| Compound | Symmetry | Case | Functional | Remark | Result |
|---|---|---|---|---|---|
| cubic barium titanate | - | - | PBE | doubtful | hole mass (harmonic mean over directions) 1.123 m_e |
| CrAgLiF6 | P-31c, no. 163 | - | PBE+U | - | net moment 0.2 μB/atom |
| V2SeS | C2/m | -1.5% uniaxial strain along [010] | PBEsol | - | density of states within about 0.2 eV of the Fermi level 0.992 states/eV per atom; energy relative to the unstrained cell 1.808 meV/atom; uniaxial stress, positive in tension -2.587 GPa |
| CoCuAl | P3m1 | on the lattice of CoAgAl | PBEsol | - | net moment 0.4 μB/atom |
| ordered In0.75Ga0.25Se | P3m1, no. 156 | [11-20] axis strained uniaxially by +1% | HSE06@PBE | - | theoretical smallest direct gap 0.911 eV |
| ordered Si0.25Ge0.75 | P-4m2, no. 115 | biaxial ε_∥ = -3%, (001) plane | GW (G0W0@PBE) | - | theoretical band gap 0.5 eV |
| AgHgBiS3 | Cc | - | PET-OMAD-S (machine-learned potential) | - | volume 23 Å³/atom |
| BiV3Li2O8 | C2/c, no. 15 | - | PBE+U | - | lattice constant a 10.49 Å; lattice constant b 5.980 Å; lattice constant c 11.92 Å; β of the conventional cell 107.9 ° |
| ordered In0.5Al0.5As0.5Sb0.5 | R3m, no. 160 | [0001] axis strained uniaxially by -1.5% | PBEsol | doubtful: the gap is so narrow that the bands may be crossed or inverted | theoretical smallest direct gap 0.028 eV |
| In2KCSb | P4mm, no. 99 | biaxial ε_∥ = -1.5%, (001) plane | r2SCAN | - | lattice constant a 4.535 Å; lattice constant c 6.835 Å; density 4.755 g/cm³; mean distance to the nearest neighbour 2.575 Å; shortest distance from In to its first shell of neighbours 2.326 Å; longest distance from In to its first shell of neighbours 2.326 Å |
| HfCs4GeCl12 | R-3m, no. 166 | - | PET-OMat-S (machine-learned potential) | without LO-TO splitting | top optical phonon 315 cm-1 |
| Zr2HfSiO8 | C2/m, no. 12 | [100] axis strained uniaxially by -2% | PET-OMat-S+D3(BJ) (machine-learned potential) | - | volume 11 Å³/atom |
| Pd3Nb4P8 | P-4m2, no. 115 | - | PET-OMat-S (machine-learned potential) | - | volume 15 Å³/atom |
| AlBP2 | P-4m2, no. 115 | - | PET-MAD-S 1.6 (machine-learned potential) | - | volume 16 Å³/atom |
| ordered Ta0.5Nb0.5P | P-6, no. 174 | - | PET-MAD-S 1.6 (machine-learned potential) | - | volume 18 Å³/atom |
| Na2SeO | P31m, no. 157 | - | PBE+D3 | - | theoretical smallest direct gap 1.185 eV |